magnesium iridium silicide (MgIr$_{2}$Si$_{2}$) (space group Pmmn)
functional: r2SCAN+rVV10+SOC
volume: 15 A^3/atom

ordered Ta$_{0.5}$Nb$_{1.5}$CN (space group P3m1)
functional: hybrid DFT (HSE06)
density of states within about 0.2 eV of the Fermi energy: 0.391 states/eV per atom